Calculated properties

Within HSE06, arsenic on the oxygen site (As_O) (next to 1 S) in a sheet of HfZrSeS3O2 (doped with 25% arsenic, biaxially strained in-plane by -2%) (remark: doubtful) is found to have a total magnetic moment per cell of 0.500 μ_B and a largest on-site spin moment of 0.072 μ_B.

Neutral interstitial cobalt (Co_i) in tetragonal YCoGa5 (space group P4/mmm) (28 atoms/cell) was studied in PBE (remark: doubtful), where its total magnetic moment per cell equals 0.711 μ_B and its largest on-site spin moment equals 0.520 μ_B.

Within PBEsol, iron on the zinc site (Fe_Zn) (site 1 of 2) in orthorhombic ordered Mg0.2Zn0.8O (space group Imm2) (12.5% Fe doping) (remark: doubtful: the moment doesn't fit the electron count, so bands are partly filled on this k-mesh) is found to have a total magnetic moment per cell of 4.282 μ_B and a largest on-site spin moment of 3.288 μ_B.

Within r2SCAN, copper on the cobalt site (Cu_Co) in rutile CoF2 (-1.6% (001) epitaxial strain, dopant fraction 1/8) is found to have a total magnetic moment per cell of 22 μ_B and a largest on-site spin moment of 2.654 μ_B.

Cadmium on the gallium site (Cd_Ga) (site 2 of 3) in trigonal In2Ga3AlN6 (space group P3m1) (16.7% Cd doping) was studied in PBEsol (remark: doubtful), where its total magnetic moment per cell equals 0.450 μ_B and its largest on-site spin moment equals 0.280 μ_B.

Nitrogen on the oxygen site (N_O) (next to 1 Ti) in orthorhombic Ba2SnTiO6 (space group Amm2) (1/18 substitution) was studied in PBEsol, where its total magnetic moment per cell equals 1 μ_B and its largest on-site spin moment equals 0.550 μ_B.

Within PBE, a neutral nitrogen vacancy (V_N) in tetragonal GeSi2N4 (space group I-42d) (28 atoms/cell) is found to have a total magnetic moment per cell of 1 μ_B and a largest on-site spin moment of 0.092 μ_B.

Within HSE06, arsenic on the sulfur site (As_S) (next to 3 Ti) in trigonal ordered Hf0.5Ti0.5S2 (space group P-3m1) (1/16 substitution) (remark: doubtful) is found to have a total magnetic moment per cell of 0.003 μ_B and a largest on-site spin moment of 0.006 μ_B.

Within HSE06, a neutral V vacancy (next to 2 C and 3 O) in Al3V3C4O4 (space group Pm) (28-atom cell) is found to have a total magnetic moment per cell of 3 μ_B and a largest on-site spin moment of 1.020 μ_B.

N substituting for S (next to 1 Hg and 3 Mg) in MgHgS2 (space group R3m) (under +1.5% of biaxial strain in the (0001) plane ({111} on the underlying cubic axes), 25% N) was studied in AM05, where its total magnetic moment per cell equals 1 μ_B.

Within PBEsol, nitrogen on the oxygen site (N_O) in rhombohedral Ba2LaTaO6 (space group R-3) (16.7% N doping) is found to have a total magnetic moment per cell of 1 μ_B and a largest on-site spin moment of 0.510 μ_B.

Within PBE, a neutral zirconium vacancy (V_Zr) in monoclinic ZrO2 (24 atoms/cell) is found to have a total magnetic moment per cell of 2 μ_B and a largest on-site spin moment of 0.433 μ_B.

A neutral molybdenum vacancy (V_Mo) in hexagonal SnMoS4 (space group P-6m2) (24 atoms/cell) was studied in LDA (remark: doubtful), where its total magnetic moment per cell equals 0.000 μ_B.

Within AM05, Li substituting for Zn in ZnGaAlO4 (space group Imma) (1 in 4) is found to have a total magnetic moment per cell of 0.994 μ_B and a largest on-site spin moment of 0.136 μ_B.

Silver on the cadmium site (Ag_Cd) in orthorhombic ordered Mg0.25Cd0.25Zn0.5O (space group Amm2) (12.5% Ag doping) was studied in PBE, where its total magnetic moment per cell equals 1 μ_B and its largest on-site spin moment equals 0.281 μ_B.

Iron on the titanium site (Fe_Ti) in rhombohedral BaTiO3 (1/7 substitution) was studied in PBE, where its total magnetic moment per cell equals 4 μ_B and its largest on-site spin moment equals 2.909 μ_B.

A neutral germanium vacancy (V_Ge) (next to 1 Ge and 3 Si) in trigonal Ge2Si (space group P3m1) (24 atoms/cell) was studied in LDA (remark: doubtful), where its total magnetic moment per cell equals 0.292 μ_B and its largest on-site spin moment equals 0.112 μ_B.

A neutral aluminum vacancy (V_Al) (site 1 of 2) in monoclinic ScGaAl2O6 (space group Cm) (30 atoms/cell) was studied in revPBE, where its total magnetic moment per cell equals 3 μ_B and its largest on-site spin moment equals 0.455 μ_B.

Within PBEsol, neutral gallium on the phosphorus site (Ga_P) in zincblende GaP (32 atoms/cell) (remark: doubtful: the moment doesn't fit the electron count, so bands are partly filled on this k-mesh) is found to have a total magnetic moment per cell of 0.889 μ_B and a largest on-site spin moment of 0.087 μ_B.

Within r2SCAN, antimony on the calcium site (Sb_Ca) in orthorhombic CaCl2 (space group Pnnm) (12.5% Sb doping) is found to have a total magnetic moment per cell of 1 μ_B and a largest on-site spin moment of 0.396 μ_B.

Within HSE06, a neutral copper vacancy (V_Cu) in stannite-type Cu2FeGeS4 (32 atoms/cell) (remark: not the ground state) is found to have a total magnetic moment per cell of 15 μ_B and a largest on-site spin moment of 3.345 μ_B.

Within PBE, nickel on the manganese site (Ni_Mn) in rhombohedral MnSe (space group R-3m) (1/14 substitution) is found to have a total magnetic moment per cell of 3 μ_B and a largest on-site spin moment of 4.143 μ_B.

A neutral gallium vacancy (V_Ga) (site 1 of 4) in trigonal ordered GaTe0.5Se0.25S0.25 (space group P3m1) (32 atoms/cell) was studied in PBE+D3(BJ) (remark: doubtful), where its total magnetic moment per cell equals 0.165 μ_B and its largest on-site spin moment equals 0.018 μ_B.

Within PBE+D3(BJ), a neutral indium vacancy (V_In) (site 2 of 3) in trigonal ordered In0.5Ga0.5N (space group P3m1) (36 atoms/cell) is found to have a total magnetic moment per cell of 3 μ_B and a largest on-site spin moment of 0.697 μ_B.